DFT results

Crystal  Space group  System  Functional  Remark  Result
Cu₃TaS₂Te₂  Cmm2  uniaxial [010] strain of -3%  DFT-LDA  -  theoretical band gap 1.21 eV
NbRuIrCu  Pmmm  -  r2SCAN meta-GGA  -  formation energy -0.26 eV per atom
TiCrN₂  C2/m  -  DFT (PBEsol)  -  theoretical band gap 0.00 eV
Ga₂Al₂PN₃  R3m  -  HSE06 hybrid DFT  doubtful: it includes the strain energy of another functional's geometry  formation energy -0.70 eV per atom
MgCd₂ZnS₃O  Pm  -  DFT (PBEsol)  -  mean electron effective mass 0.14 electron masses
Al₃P₂Sb  Imm2  -  DFT (PBEsol)  without LO-TO splitting  highest zone-center phonon frequency 430 cm⁻¹
SrCu₂Zn  R3̄m  -  SevenNet-l3i5 (machine-learned potential)  -  bulk modulus 45 GPa
Na2Mg2AsSb  P4mm  -  N12  -  bulk modulus 33 GPa
TiRhP  P6̄2m  -  MACE-MPA-0 (machine-learned potential)  -  shear modulus (Hill average) 73.78 GPa; Young's modulus (Hill average) 194.1 GPa; elastic constant C11 252.2 GPa; elastic constant C12 107.2 GPa; elastic constant C13 142.7 GPa; elastic constant C33 303.8 GPa
HfFeGa₅  P4/mmm  -  r2SCAN meta-GGA  -  lowest optical phonon at the zone centre (negative if imaginary) 99.18 cm⁻¹
CoAg2SnSe4  I-4  -  TASK  not the ground state  net magnetic moment 0.38 μB per atom
AlCoMoNi  Pmmm  -  DFT (PBEsol)  without LO-TO splitting  highest zone-center phonon frequency 382 cm⁻¹